Calculated properties

At the r2SCAN with independent particles and HSE06's gap level, LiAlSeBr2 (C222_1, no. 20) (gap: HSE06, wavelength: 589, thickness: 500) shows an electronic permittivity by independent particles of 3.47.

According to r2SCAN+U with independent particles and HSE06's gap, LaCrO4 (P6_222, no. 180) (gap: HSE06, wavelength: 589, thickness: 500) has an electronic permittivity by independent particles of 3.71.

According to r2SCAN+D4 with independent particles and HSE06's gap, (P4S4)(NH3)2 (P1, no. 1) (gap: HSE06, wavelength: 589, thickness: 500) has an electronic permittivity by independent particles of 4.61.

According to r2SCAN with independent particles and HSE06's gap, ZnBe4O5 (P21) (gap: HSE06, wavelength: 589, thickness: 500) has an electronic permittivity by independent particles of 3.00.

According to r2SCAN+U with independent particles and HSE06's gap, LiMnF4 (P2_1/c, no. 14) (gap: HSE06, wavelength: 589, thickness: 500) has an electronic permittivity by independent particles of 2.44.

At the r2SCAN+rVV10 with independent particles and HSE06's gap level, NbOCl2 (P2_1/c, no. 14) (gap: HSE06, wavelength: 589, thickness: 500) shows an electronic permittivity by independent particles of 5.21.

According to PBE with independent particles and HSE06's gap, TmAgTe2 (P3m1, no. 156) (gap: HSE06, wavelength: 589, thickness: 500) has an electronic permittivity by independent particles of 8.84.

According to r2SCAN with independent particles and HSE06's gap, CsLiSO4 (P6_3, no. 173) (gap: HSE06, wavelength: 589, thickness: 500) has an electronic permittivity by independent particles of 2.40.

According to r2SCAN+rVV10 with independent particles and G0W0's gap, BaSe (Cmcm) (gap: G0W0, wavelength: 589, thickness: 500) has an electronic permittivity by independent particles of 5.05. When BaSe (rock-salt, Fm-3m) is measured, the electronic permittivity is 4.9.

At the PBE with independent particles and HSE06's gap level, PrLuO3 (Cmcm) (gap: HSE06, wavelength: 589, thickness: 500) shows an electronic permittivity by independent particles of 4.46.

According to r2SCAN with independent particles and HSE06's gap, NaCuS (P6_3/mmc, no. 194) (gap: HSE06, wavelength: 589, thickness: 500) has an electronic permittivity by independent particles of 5.71.

According to r2SCAN+U with independent particles and HSE06's gap, NaMgFeF6 (P-31c) (gap: HSE06, wavelength: 589, thickness: 500) has an electronic permittivity by independent particles of 2.15.

According to r2SCAN with independent particles and HSE06's gap, EuB2O3F2 (P31m) (gap: HSE06, wavelength: 589, thickness: 500) has an electronic permittivity by independent particles of 2.74.

At the r2SCAN with independent particles and HSE06's gap level, ZnSnF6 (R-3, no. 148) (gap: HSE06, wavelength: 589, thickness: 500) shows an electronic permittivity by independent particles of 2.15.

According to r2SCAN+rVV10 with independent particles and HSE06's gap, TeOF2 (P41) (gap: HSE06, wavelength: 589, thickness: 500) has an electronic permittivity by independent particles of 3.31.

According to r2SCAN+rVV10 with independent particles and HSE06's gap, CaH2 (Fm-3m, no. 225) (gap: HSE06, wavelength: 589, thickness: 500) has an electronic permittivity by independent particles of 3.46.

At the r2SCAN with independent particles and HSE06's gap level, LiCaP (Pnma, no. 62) (gap: HSE06, wavelength: 589, thickness: 500) shows an electronic permittivity by independent particles of 7.16.

At the r2SCAN with independent particles and HSE06's gap level, LaCuOS (P4/nmm, no. 129) (gap: HSE06, wavelength: 589, thickness: 500) shows an electronic permittivity by independent particles of 6.09.